DFT results

When SrCa<sub>2</sub>Pd<sub>2</sub> (P4/mbm) is calculated with r2SCAN+SOC, the E<sub>form</sub> is -0.53 eV atom⁻¹.